diffusion of the Si self-interstitial along the coincidence interface of tetragonal MoSi2(110) with Ti-terminated TiN(111), near-coincidence 4:9 cell, rotated through 0.1°, TiN layer under 0.9% and 0.6% in-plane strain by DFT (PBEsol) (remark: the same calculation in r2SCAN missed its lab check; an idealized interface) -> E_segr vs the same defect in bulk MoSi2 (<0 = bound) -2.34 eV
adsorbed layer of SiCl on Si-terminated NbSi2(10-12), supercell area of 1.53 nm² by RPBE//rev-vdW-DF2 (remark: not checked against measurements) -> average formation energy per adsorbate at a coverage of 0.7 nm⁻², relative to gas-phase SiH4, HCl and H2 -1.16 eV, average formation energy per adsorbate at a coverage of 2.6 nm⁻², relative to gas-phase SiH4, HCl and H2 -1.19 eV, average formation energy per adsorbate at a coverage of 3.9 nm⁻², relative to gas-phase SiH4, HCl and H2 -1.16 eV, average formation energy per adsorbate at a coverage of 7.8 nm⁻², relative to gas-phase SiH4, HCl and H2 -0.75 eV, average formation energy per adsorbate at a coverage of 8.5 nm⁻², relative to gas-phase SiH4, HCl and H2 -0.65 eV
SiBCN (amorphous, 8 at% H, model formula Si28B24N54C8H10), one NH3 molecule, at the TS, bottleneck of one cell, d(center–nearest atom) = 1.47 Å in the unperturbed host, guest–host d_min = 1.93 Å for H···N by r2SCAN+rVV10 (remark: the glass is a bond-switching model; for the intact gas, which may also react with the glass; the gas only turns or shifts at the saddle; counted from a lower form of the glass; a lower path may be missing) -> rigid-host harmonic frequency ω of guest mode 7 (in descending order of frequency) 560 cm^-1, rigid-host harmonic frequency ω of guest mode 8 (in descending order of frequency) 470 cm^-1, rigid-host harmonic frequency ω of guest mode 9 (in descending order of frequency) 410 cm^-1, rigid-host harmonic frequency ω of guest mode 10 (in descending order of frequency) 310 cm^-1, rigid-host harmonic frequency ω of guest mode 11 (in descending order of frequency) 250 cm^-1
In at the Σ3 symmetric tilt boundary with (112) boundary plane and [1-10] tilt axis in fcc Cu, areal solute density 1/0.63 nm⁻² by RPBE (remark: only its sign in r2SCAN was checked against measurements) -> Δ(2γ_int) per solute atom in the Rice-Wang model, solute in the as-cleaved position (negative = embrittling) -0.37 eV
amorphous In-Ga-Zn-O (In:Ga:Zn = 10:1:1), Ga atom (bonded to 5 O; 3.99 Å from the defect) at an O vacancy holding one H (charge -1; as H on metal; the missing O was bonded to 3 In and 1 Zn; nearest metals In at 1.7 Å, In at 2.0 Å, In at 2.3 Å, In at 3.5 Å and In at 3.9 Å) by HSE06 on r2SCAN geometries (remark: such values missed their lab check; a learned potential made the glass; it may ionize in a larger cell; metals trap two of the electrons, and in HSE06 such forms are almost never as stable as charge +1) -> nuclear quadrupole coupling constant C_Q of ⁷¹Ga 16.8 MHz
amorphous InGaZnO4, O atom (bonded to 1 Ga and 2 Zn; to 1 In, 1 Ga and 2 Zn without the defect; 2.96 Å from the defect) at an O vacancy holding one H (charge -1; as H on metal; the missing O was bonded to 1 Ga and 2 Zn; nearest metals Ga at 1.7 Å, Zn at 1.9 Å, Zn at 2.1 Å, Ga at 3.2 Å and Ga at 3.6 Å) by DFT (r2SCAN) (remark: such values missed their lab check; a learned potential made the glass; it may ionize in a larger cell; metals trap two of the electrons, and in HSE06 such forms are almost never as stable as charge +1) -> NQCC C_Q for ¹⁷O 3.86 MHz, EFG tensor asymmetry 0.89
the gas-phase dissociative electron attachment e⁻ + SiF3(SH) → SiF3⁻ + SH by r2SCAN-D4//ωB97X-D3(BJ) (remark: not checked against measurements) -> 0 K thermochemical threshold energy 1.81 eV
baddeleyite-type hafnia, B_i, ground-state configuration in each charge state by hybrid DFT (HSE06) (remark: not checked against measurements) -> defect relaxation volume in charge state +3 at E_F = E_VBM 7.1 Å^3, relaxation volume at charge +3, Fermi level at the bottom of the conduction band 7.2 Å^3, sensitivity of the defect formation energy to biaxial tensile strain in the (001) plane, charge state +3, electron chemical potential at the VBM 9 meV/%, dE_f/dε (uniaxial stress ∥ [100], tensile ε > 0, q = +3, E_F = E_VBM) 83 meV/%
oxidation of the Si-Si linkage in Si(SiH3)(OH)F-SiH3 (a molecular model of silicon) in aqueous media with H2O2 as the oxidant, extra explicit H2O: 3, etchant: 1 mol/L, reaction type: multistep oxidation by DLPNO-CCSD(T)/CBS//B3LYP-D4 plus ωB97M-V/SMD solvation (remark: this method missed its lab check; in ωB97M-V/SMD it lies below a neighboring minimum, so is no barrier from that side) -> first transition-state free energy with respect to infinitely separated reactants (silicon–oxygen bond formation and hydrogen transfer, 25 °C) 51.4 kJ/mol
bare Ru(0001), S atom (in C4H4S; bonded to C, and to 2 Ru of the surface) of reacted thiophene (rearranged), coverage 0.99 per nm² by r2SCAN on r2SCAN+rVV10 geometries (remark: other products may be lower) -> ground-state Bader charge of S -0.14 e, final-state Bader charge of S, including the core-hole charge -0.23 e, ΔN_Bader of the adsorbate (core-hole state minus ground state, overestimates charge transfer) 0.91
wurtzite AlN containing 16.7 at.% gadolinium relative to total cations, Al40Gd8N48 SQS (one configuration), (0001) film strained biaxially by 0%, homogeneous +P to -P or reverse switching through the layered hexagonal structure by DFT (LDA) (remark: the same calculation in r2SCAN+rVV10 missed its lab check; real films switch at far lower fields) -> E_c (intrinsic, max. path slope, forward) 33.7 MV/cm, intrinsic coercive field from the maximum slope of the switching path, backward 33.0 MV/cm
amorphous In-Ga-Zn-O (In:Ga:Zn = 1:2:1), O atom (bonded to 3 In and 1 Ga; 3.33 Å from the defect) at interstitial H (charge -1; as a hydroxyl; nearest metals In at 2.6 Å, Ga at 2.6 Å, In at 2.6 Å, Ga at 2.9 Å and Ga at 3.3 Å) by DFT (r2SCAN) (remark: not checked against measurements; a learned potential made the glass; metals trap two of the electrons, and in HSE06 such forms are almost never as stable as charge +1; includes a lasting rearrangement of the glass; without the cell's charged background, about 0.2 eV higher per unit of positive charge; with the core hole its sign may differ) -> initial-state ΔBE(O 1s) vs. the O mean in the defect-free film 0.23 eV, initial-state O 1s core-level shift (CLS) from the same atom's binding energy in the pristine structure 0.09 eV
a free-standing (-111) film of 6 cation layers cut from monoclinic (P21/c) HfO2, bare, doped with 2 In for Hf and 1 O vacancy per 44 Å² cell, dopants in the middle layers by r2SCAN+rVV10 (remark: not checked against measurements; the k-mesh can miss a band edge) -> ionization energy of the surface with the higher vacuum level 6.84 eV, IE (lower-E_vac face) 6.72 eV, E_EA on the high-vacuum-level side of the film 3.78 eV, EA (lower-vacuum-level face) 3.66 eV, theoretical E_g (counting any surface states) 3.06 eV
Σ83 (735)[11-2] symmetric tilt grain boundary in fcc Al by DFT (r2SCAN) (remark: this method missed its lab check) -> γ_GB 0.665 J m-2, area-normalised excess volume 0.46 angstrom
gaseous AuCl(CO), name: carbonylchlorogold by ωB97X-D3(BJ) -> r(Au-Cl) 2.237 angstrom, r(Au-C) 1.906 angstrom, C–Au–Cl angle 180 degrees
the aqueous equilibrium [Ru(C2H6O7P2)(H2O)4]⁺ ⇌ [Ru(C2H5O7P2)(H2O)4] + H⁺, ligand, in any protonation state: 1-hydroxyethane-1,1-diphosphonate by r2SCAN-D4/SMD//B3LYP-D4 with no outer waters and a literature proton hydration energy (remark: the same calculation in ωB97M-V/SMD missed its lab check; the method's mean absolute error on like measurements is 4.0 log units) -> pK_a at 25 °C -0.4
O vacancy near the interface of amorphous HfO2 on one-layer WSe2, 3-coordinate site (bonded to Hf) in a-HfO2, 1.5 Å away from interface 2, electron chemical potential at the single-layer WSe2 VBM, O2 molecules as reservoir by HSE06+D3(BJ) (remark: one site in one model; a nearby site is lower; a lower state of another sort isn't counted; a lower structure may be missing; not checked against measurements) -> defect formation energy in charge state +2 2.96 eV
gas-phase dissociative ionization e⁻ + AlH(nPr) → Al(nPr)⁺ + H + 2 e⁻ by ωB97M-V//ωB97X-D3(BJ) (remark: not checked against measurements) -> 0 K thermochemical threshold energy 9.19 eV
pair of neutral Rb and Sb atoms in vacuum, lowest electronic state found, unrestricted calculation by scalar-relativistic LDA (remark: unlike r2SCAN's) -> N↑ − N↓ at 2.4 Å separation 0.00
Ga2O3 in the amorphous state, O atom (bonded to 3 Ga; 2.43 Å from the defect) at interstitial H (charge -1; as H on metal; nearest metals Ga at 1.5 Å, Ga at 1.9 Å, Ga at 2.9 Å, Ga at 3.2 Å and Ga at 3.3 Å) by HSE06 on r2SCAN geometries (remark: such values missed their lab check; a learned potential made the glass; usually not the lowest form at this charge) -> NQCC C_Q for ¹⁷O 4.03 MHz
Ir (iridium) (Fm-3m, #225), freestanding 1.78 nm (111) film, slab of 8 atomic layers, ordered H adlayer (7.8 atoms/nm²) on the top surface, 300 K, transport along [1-21] by PBEsol on rescaled r2SCAN geometries (remark: not checked against measurements) -> ballistic conductance normalised to width 33.3 G₀/nm, G_ballistic/A 1.46 ×10¹⁵ S/m², ballistic G/A as a fraction of the bulk value 0.719, conductivity relative to bulk at the same constant relaxation time 0.565, ballistic conductance ratio G/G_clean (same crystallographic direction) 0.869
Si(001)-(2×1):H surface (termination intact outside the sites involved), band of the Si-H stretch of SiH bonded to Ge and two Si (one mode per cell) at the reacting site after the step Si2H6(g) → Si2H5* + H* (at the two atoms of one dimer (bare Si and bare Ge)), 2.4 nm² surface cell by DFT (PBEsol) (remark: not checked against measurements; the product may have lower forms) -> infrared intensity per cell for polarization perpendicular to the surface 9.2 km/mol
baddeleyite (zirconium dioxide), O_i, charge -1, spin 1/2, about C1 symmetry, nucleus: Zr with 7 O at 2.06 to 2.29 Å, 3.19 Å from the atom with the most spin by r2SCAN on HSE06 geometries (remark: this charge is never the stable one; the isotropic part lacks core polarization; in a test radical the isotropic part was over 25% off the all-electron value) -> b(⁹¹Zr) (axial hf coupling, A∥ = a + 2b) 0.22 MHz
gas-phase reaction NbMe5 + H2O → NbMe4(OH) + CH4 by ωB97M-V//PBE0-D3(BJ) (remark: not checked against measurements; the barrier from the reactants' complex may be much higher) -> single-step enthalpy barrier at 298 K from separated reactants 14.2 kJ/mol, one-step Gibbs free energy barrier at 298 K and 1 bar relative to the separated reactants 64 kJ/mol, one-step Gibbs free energy barrier at 500 K and 1 bar relative to the separated reactants 96 kJ/mol, one-step Gibbs free energy barrier at 700 K and 1 bar relative to the separated reactants 128 kJ/mol
interstitial hydrogen near the interface between SiO2 and Si(110), 7.5 Å into Si from interface 2, 2 Si bonds at q = +1, 1 Si bonds at q = -1 by hybrid DFT (HSE06) (remark: one site in one model; a metastable level; this method missed its lab check) -> trap energy E_T − E_V for the +1/0 transition, referenced to the Si valence band 0.96 eV, CTL (+1/0) depth below the Si CBM 0.16 eV, ε(+1/0) − E_VBM, a-SiO2 4.54 eV, conduction band minimum of amorphous SiO2 minus the (+1/0) charge transition level 2.93 eV, trap energy E_T − E_V for the 0/-1 transition, referenced to the Si valence band 0.60 eV, CTL (0/-1) depth below the Si CBM 0.52 eV
an isolated pair of neutral Be and Hg atoms, lowest electronic state found by scalar-relativistic r2SCAN -> highest occupied molecular orbital energy at a separation of 1 Å -4.08 eV, highest occupied molecular orbital energy at a separation of 1.1 Å -4.04 eV, highest occupied molecular orbital energy at a separation of 1.2 Å -4.01 eV, highest occupied molecular orbital energy at a separation of 1.3 Å -3.98 eV, highest occupied molecular orbital energy at a separation of 1.4 Å -3.93 eV, highest occupied molecular orbital energy at a separation of 1.5 Å -3.88 eV
Mn substitution at W paired with a neighbouring H adatom, free-standing 2D 2H-WS2 by hybrid DFT (HSE06) (remark: not checked against measurements) -> E_b for neutral defects (> 0 is attractive) 1.83 eV
wurtzite AlN co-doped with Li (4.17% of cation sites) and P (4.17% of cation sites), fully relaxed, single Al44Li2P2N48 SQS by r2SCAN+rVV10 -> (Z*_11 + Z*_22)/2 of N, mean, with axis 3 along c -2.51 e, average Born effective charge of N along the c axis -2.66 e
amorphous In-Ga-Zn oxide (In:Ga:Zn = 3:1:1), O atom (bonded to 3 In and 1 Ga at 1.90 to 2.24 Å), defect-free, quenched sample 4 by r2SCAN with semicore states (remark: such values missed their lab check; a learned potential made the glass) -> NQCC C_Q for ¹⁷O -1.87 MHz
SiO2(101) (α-cristobalite, single SiOH: 4.9 nm⁻²), surface O atom (bonded to Si, and to B of the adsorbate; 0.3 Å below the adsorbate-free surface's top heavy atom) beside the adsorbed product of the step O-BCl2* + H2O → O-BCl(OH)* + HCl (earlier: BCl3 binds at O-H and loses Cl as HCl), coverage 0.61 × 10¹⁴ cm⁻² by r2SCAN on r2SCAN+rVV10 geometries (remark: the product may have lower forms) -> ground-state Bader charge of O -1.62 e, final-state Bader charge of O, including the core-hole charge -0.91 e
one Au atom on free-standing pristine graphene, at 6% biaxial tension by RPBE on r2SCAN+rVV10 geometries (remark: the same calculation in r2SCAN+rVV10 missed its lab check) -> binding energy at the global-minimum site with respect to the free atom, positive if bound -0.10 eV, penetration transition-state energy vs. free atom 8.61 eV
one Ru atom on a substrate-free 1H-TaS2 single layer with an isolated S vacancy in the upper atomic plane of S by RPBE on rev-vdW-DF2 geometries (remark: the same calculation in r2SCAN+rVV10 missed its lab check) -> binding energy at the global-minimum site with respect to the free atom, positive if bound 4.55 eV, penetration transition-state energy vs. free atom -2.48 eV, energy at the most stable site relative to an adatom on the pristine sheet -0.45 eV, transition-state energy of through-layer migration, adatom on the pristine layer as reference 1.62 eV